InGaZnO$_4$ (space group P2/m), Ga-vacancy pair (GaZn–VIn), ordered cation arrangement, at the In site with 6 O nearest neighbours, mean distance 2.19 Å, net magnetization 2 μB in charge state +2 and 1 μB in charge state +1 by HISS (remark: the same atoms are lower as another defect; this method missed its lab check) -> transition level above valence band (+2/+1) 1.18 eV, transition level below conduction band (+2/+1) 2.86 eV
ordered In$_{0.5}$Al$_{0.5}$P (space group P$\bar{4}$m2), Ir replacing Al (IrAl) by DFT-HSE06 (remark: spin-orbit coupling matters here, and is left out; less sure for a partly filled d or f shell; a charge may not be stable; a lower state may be missing) -> transition level above valence band (+2/+1) 0.16 eV, transition level below conduction band (+2/+1) 2.10 eV
monoclinic HfO$_2$, S-vacancy pair (SO–VO), most stable configuration of each charge state by DD-r²SCAN (remark: its two charges lie on unlike sites or axes; not checked against measurements) -> transition level above valence band (+1/0) 4.97 eV, pressure coefficient of the transition level's height above the valence band (+1/0) 0 meV/GPa, pressure coefficient of the transition level's depth below the conduction band (+1/0) 7 meV/GPa
orthorhombic Sb$_2$Se$_3$ (space group Pnma), Si in an interstitial position (Si$_{\mathrm{i}}$) by DFT-HSE06 (remark: a lower state may be missing; this method missed its lab check) -> transition level above valence band (+4/+2) 0.45 eV, transition level below conduction band (+4/+2) 1.00 eV, transition level above valence band (+2/0) 1.39 eV, transition level below conduction band (+2/0) 0.05 eV